First-principles data

ordered Cd0.2Hg0.8Se (R3m, #160); DFT (PBE); computed E_g: 0.0 eV